First-principles data

| formula | symmetry | system | method | remark | result |
|---|---|---|---|---|---|
| alpha-Al$_2$O$_3$ | #167 | substitutional calcium on the aluminum site paired with substitutional germanium on the aluminum site, charge -1, spin 1/2, about C3 symmetry, nucleus: O with 2 Al at 1.82 to 1.84 Å, 1 Ge at 2.02 Å and 1 Ca at 2.29 Å, 2.02 Å from the atom with the most spin, mean of 3 alike | r²SCAN on HSE06 geometries | this charge is never the stable one | ¹⁷O nuclear quadrupole coupling e²Qq/h 3.89 MHz; spin-up minus spin-down electron count in the atom's Voronoi cell 0.061 electrons |
| polar orthorhombic (Pca21) ZrO$_2$ with Sc on 3.12% of the cation sites and Cl on 1.56% of the anion sites | - | no applied stress, Zr$_{31}$ScO$_{63}$Cl quasirandom supercell (one configuration), homogeneous reversal via polar-spacer layer interchange | r²SCAN+rVV10 | this method missed its lab check; another path to the same state is lower; real films switch at far lower fields | intrinsic coercive field for forward switching, from the steepest slope of the energy path 13.5 MV/cm; intrinsic coercive field for backward switching, from the steepest slope of the energy path 10.9 MV/cm |
| MgO | - | substitutional scandium on the magnesium site, charge 0, spin 1/2, about D4h symmetry, nucleus: O with 5 Mg at 2.02 to 2.11 Å and 1 Sc at 2.21 Å, 2.21 Å from the atom with the most spin, mean of 4 alike | r²SCAN on HSE06 geometries | a mean over unlike nuclei or directions; another electronic state than HSE06's; not a gapped ground state in this method | ¹⁷O nuclear quadrupole coupling e²Qq/h 0.07 MHz; spin-up minus spin-down electron count in the atom's Voronoi cell 0.016 electrons |
| reaction SiH$_3$N(CH$_3$)$_2$* → SiH$_2$N(CH$_3$)$_2$* + H* on Ni/Si-terminated NiSi(111) with 1.9 dmap (1-dimethylamino-2-propoxide) per nm² preadsorbed | - | 1.54 nm² cell, dmap: 1-dimethylamino-2-propoxide | harmonic transition-state theory on RPBE//rev-vdW-DF2 | an adsorbed state may be short-lived; the layer has a lower arrangement that the search missed; may be too fast, as any rise to the separated fragments isn't counted | log10 of the forward rate coefficient in s⁻¹ at 200 °C 9.7; log10 of the forward rate coefficient in s⁻¹ at 300 °C 10.2; log10 of the forward rate coefficient in s⁻¹ at 400 °C 10.6 |
| GaP | - | substitutional magnesium on the gallium site paired with a vacant phosphorus site, charge +1, spin 1/2, about C3v symmetry, nucleus: Ga with 4 P at 2.36 to 2.39 Å, 3.67 Å from the atom with the most spin, mean of 3 alike | PBEsol on HSE06 geometries | this charge is never the stable one; the isotropic part lacks core polarization | isotropic hyperfine parameter a(⁶⁹Ga) 11.5 MHz; axial hyperfine coupling constant b of ⁶⁹Ga (with A∥ = a + 2b) 1.56 MHz |
| hydroxylated anatase TiO2(001), with 4.7 terminal OH per nm² | - | reaction (O)2Ti(NMe2)2* + H2O → (O)2Ti(NMe2)(OH)* + HNMe2 (co-reactant's ligand exchange; following O-H* + Ti(NMe2)4 → O-Ti(NMe2)3* + HNMe2 and then O-H* + O-Ti(NMe2)3* → (O)2Ti(NMe2)2* + HNMe2; the grafted Ti is bonded to two O of the surface), 1.28 nm² cell | r²SCAN+rVV10 | not checked against measurements; the starting fragment isn't quite the equation's | net reaction energy including product desorption, from separated reactants to separated products -0.26 eV; reaction energy to the adsorbed product state, referenced to the separated reactants, before desorption -1.24 eV; energy of desorption of the gaseous product 0.98 eV |
| InAl$_3$P$_4$ | #215 | substitutional vanadium on the aluminum site, ordered alloy, chemical potentials referenced to the elemental phases | HSE06 | a hybrid suits this metal reservoir poorly; not checked against measurements | defect formation energy with E$_F$ halfway between the VBM and CBM 0.55 eV; favored charge state for the Fermi level at the gap center 0.00 e; E$_{form}$ at the VBM (q = +1) 0.43 eV; E$_{form}$ at the VBM (q = 0) 0.55 eV; E$_{form}$ at the VBM (q = -1) 2.36 eV |
| tetragonal polymorph of Hf$_{0.5}$Zr$_{0.5}$O$_2$ (P42/nmc) with 6.25% of its cation sites taken by Ga and 6.25% by P | - | fully relaxed, single Hf$_{14}$Zr$_{14}$Ga$_2$P$_2$O$_{64}$ SQS | LDA | the same calculation in r2SCAN+rVV10 missed its lab check; the tetragonal cell is distorted, and is tetragonal only on average | average low-frequency dielectric constant at constant strain 31.8; minimum principal value of the static relative permittivity tensor at fixed strain 20.0; intermediate principal static κ at fixed strain 31.7; largest principal static dielectric constant at fixed strain 43.8 |
| In-Zn-O in the amorphous phase (In:Zn at. ratio 1:1) | - | O atom (neighbours Zn at 1.98 Å (which has 4 O), In at 2.15 Å (5 O), In at 2.16 Å (5 O), Zn at 2.20 Å (5 O)), quenched sample no. 6, free of defects, convolved with a 1 eV broadening function, energies calibrated on the observed peak of ZnO | LAK with a full core hole on r²SCAN geometries | such values missed their lab check; a learned potential made the glass | O K-edge absorption onset at a cross section of 0.25 Mb 531.14 eV; O K-edge absorption centroid position in the 528–548 eV window 538.28 eV; location of the 1st of 2 maxima in the O K-edge absorption cross-section 534.6 eV; hν at the 2nd of 2 O K-edge absorption maxima 537.1 eV |
| hafnon (HfSiO$_4$) | - | substitutional copper on the hafnium site, charge -2, spin 1/2, about C2v symmetry, nucleus: Cu with 4 O at 2.06 to 2.11 Å, part of the defect and with the most spin | PBEsol on HSE06 geometries | transition-metal guests' couplings missed their lab check; the orbital term is left out, and may be large | dipolar ⁶³Cu hyperfine coupling A$_{dip}$ (A∥ = A$_{iso}$ + 2A_dip) -252 MHz |
| outward diffusion of O at the Al/Ir-terminated IrAl(110) surface | - | the most weakly bound atom of an adsorbed layer of 5.9 O atoms/nm² (3 per cell), with the others left on the surface, from its most stable site 2.15 to 4.3 Å deep to that up to 2.15 Å deep | rev-vdW-DF2 | not checked against measurements; a whole plane shifted sideways, so it may depend on the slab's size; the saddle leads to a state with another adatom moved | E$_a$ (overall, without ZPE) 0.64 eV; zero-point energy correction to the barrier -0.01 eV |
| the aqueous cleavage of the Al-O bond of Al(OH)2(H2O)-OSi(OH)3 (a cluster model of a silicate of Al) by HF with H3O⁺ | - | 3 further explicit waters, etchant at 1 mol/L, its parts already together, a path on which the metal first binds the new group | ωB97M-V/C-PCM//B3LYP-D4 | this method missed its lab check; includes the metal's uptake of water; the metal may hold too few waters; forms with a further bridge, which can be much lower, were left out | Gibbs free energy of association of the separated reactants into the reactant complex at 25 °C -72.5 kJ/mol; ΔG(separated reactants → Al-O cleavage TS3) at 25 °C -40.8 kJ/mol |